am-Ta2O5 with a surface OH concentration of 4.7 per nm², C atom (in C2H5Al; bonded to 2 H, C and Al) of the adsorbed product of the step O-H* + O-AlEt2* → (O)2AlEt* + C2H6 (earlier: AlEt3 monomer binds at O-H and loses Et as C2H6), adsorption density 0.79 nm⁻²; HSE06 ΔSCF on r2SCAN+rVV10 geometries (remark: its lab check passed, but had no case like this; one small patch, and a learned potential made the glass; the surface is metastable, as it has a lower form; the product may have lower forms); EB(C 1s) (adsorbate-free surface E_vac = 0, calibrated to one experimental line) 288.24 eV
clean m-ZrO2(-111), C atom (bonded to 2 H, N and C, and to Zr of the surface) of intact adsorbed Zr(NEtMe)4, adsorption density 0.75 nm⁻²; r2SCAN ΔSCF on r2SCAN+rVV10 geometries (remark: not checked against measurements); C 1s core-electron binding-energy shift referenced to the C with 2 H, N and C neighbours in gas-phase TEMAZr -0.06 eV; initial-state part of the C 1s shift (relative to C bonded to 2 H, N and C in gaseous Zr(NEtMe)4) 1.35 eV; final-state (screening) part of the C 1s shift (relative to C bonded to 2 H, N and C in gaseous Zr(NEtMe)4) -1.41 eV
hexagonal gallium nitride, vacancy-Si pair (Va(Ga)–Si(Ga)), charge -2, C1 symmetry, local vibrational mode: the 6th highest of 6 found about its light atoms, in a phonon gap; r2SCAN meta-GGA (remark: the defect has a further local mode, which wasn't calculated); fraction of the mode's kinetic energy localized on the defect's Si atom 0.44; fraction of the mode's kinetic energy on an N atom 1.80 Å from the defect's Si (larger fraction of 2 such atoms) 0.13; fraction of the mode's kinetic energy on one N atom 1.79 Å from the defect Si atom 0.09; mode kinetic energy fraction on N at 1.80 Å from the defect Si atom (lower value of 2 such neighbors) 0.05; kinetic energy fraction of the mode localized on a Ga atom near the defect 0.03; angle between the c axis and the displacement of the defect Si atom 23 deg
Cl-substituted a-HfO2 that started with 6.7 OH per nm², with 3.3 Cl per nm² replacing OH, recoil ejection of HfCl2 from the surface, 19.18 eV recoil along the outward surface normal applied to HfCl2 as a unit, bridging ligands included, 5 Hf-O and 2 Cl-Hf surface bonds, Hf 3.39 Å beneath the topmost atom, 1.19 nm² supercell, T = 0 K, single MD trajectory, fragment taken as the kicked atoms with any ligands carried along, less any that detached; r2SCAN molecular dynamics (remark: may be off, as the trajectory didn't conserve energy well; a learned potential made the glass); normal kinetic energy of the departing fragment at 142.3 fs 2.50 eV; normal kinetic energy of the departing fragment at 184.3 fs 1.21 eV; normal kinetic energy of the departing fragment at 246.81 fs 0.51 eV; normal kinetic energy of the departing fragment at 370.31 fs 0.14 eV; normal kinetic energy of the departing fragment at 503.22 fs 0.25 eV
CF2 adsorbed on fluorinated α-Al2O3(1-102), with 8.2 terminal F and 8.2 bridging F per nm², coverage 0.82 per nm², intact; rev-vdW-DF2//r2SCAN+rVV10 (remark: not checked against measurements; the surface is metastable, as it has a lower form; a bond of the surface opens); adsorption energy, negative when adsorption is favourable -1.45 eV
beta-gallium oxide, O-Hf pair (O(i)–Hf(Ga)), charge-state-specific ground-state geometry; HSE06 hybrid DFT (remark: not checked against measurements); ΔEf (q = +1, EF = E_VBM) at a hydrostatic volume change ΔV/V0 = -1.5% 256 meV; ΔEf (q = +1, EF = E_VBM) at a hydrostatic volume change ΔV/V0 = +1.5% -246 meV; change in defect formation energy at -2% biaxial strain in the (001) plane for charge state +1, with the Fermi level at the VBM 446 meV; change in defect formation energy at +2% biaxial strain in the (001) plane for charge state +1, with the Fermi level at the VBM -308 meV; change in defect formation energy at -1% strain under uniaxial stress along [100], charge state +1, Fermi level at the VBM 26 meV; change in defect formation energy at +1% strain under uniaxial stress along [100], charge state +1, Fermi level at the VBM -21 meV
bare Ir(111), band of the bend of CH bonded to two C and Ru (mixed with the rock of CH2 bonded to two C; the 4th highest in wavenumber of 5 such; 8 modes per cell) at the reacting site after the step Ru(EtCp)2 → C14H17Ru* + H* (Ru(EtCp)2 dissociates at a C-H bond of an ethyl's CH3), 1.0 nm² cell; DFT (PBEsol) (remark: not checked against measurements; the product may have lower forms); IR intensity per cell from the dynamic dipole normal to the surface 8.9 km/mol
GaAs(110) with one OH on each surface Ga atom and one H on each surface As atom, Si atom (in Cl5Si2; bonded to 2 Cl and Si, and to O of the surface) of the adsorbed product of the step O-H* + Si2Cl6 → O-Si(SiCl3)Cl2* + HCl (SiCl3 = trichlorosilyl), adsorption density 0.74 nm⁻²; HSE06 ΔSCF on r2SCAN+rVV10 geometries (remark: not checked against measurements; the surface is metastable, as it has a lower form; the product may have lower forms); Si 2p3/2 core-level shift (CLS) from the line of Si with bonds to 3 Cl and to Si in gas-phase Si2Cl6 -1.88 eV
amorphous SiO2 with 4.1 OH per nm², band of the antisymmetric C-H stretch of CH2 bonded to C and N (the lower in wavenumber of 2 such; one mode per cell) at the reacting site before the step (O)2Hf(NEtMe)2* + H2O → (O)2Hf(NEtMe)(OH)* + HNEtMe (earlier: Hf(NEtMe)4 binds at O-H and loses NEtMe as HNEtMe, then the grafted group loses NEtMe as HNEtMe to another O-H), 1.5 nm² cell; DFT (PBEsol) (remark: one small patch, and a learned potential made the glass); d_avg of the bonds involved in the stretching mode 1.114 Å
gaseous NbBr5, name: niobium pentabromide; binary-encounter-Bethe (BEB) theory on G0W0 levels//ωB97X-D3(BJ) (remark: not checked against measurements); total electron-impact ionization cross section Q_ion(12 eV) 1.45 Å²; total electron-impact ionization cross section Q_ion(15 eV) 6.09 Å²; total electron-impact ionization cross section Q_ion(20 eV) 13.0 Å²; total electron-impact ionization cross section Q_ion(30 eV) 20.9 Å²; total electron-impact ionization cross section Q_ion(50 eV) 25.9 Å²; total electron-impact ionization cross section Q_ion(70 eV) 26.1 Å²
gas-phase dissociative electron attachment e⁻ + Zr(NHtBu)(OMe)3 → Zr(NHtBu)(OMe)2 + OCH3⁻; PBE0-D3(BJ)//ωB97X-D3(BJ) (remark: not checked against measurements); 0 K thermochemical threshold energy 3.28 eV
one Nb adatom at the triangular-microfaceted B step of the Ti(0001) surface; DFT (PBEsol) (remark: the adatom is metastable, as it's lower once it enters or rearranges the surface; the program warned about an electronic state); relative energy of the lower-edge step site (terrace = 0) -1.274 eV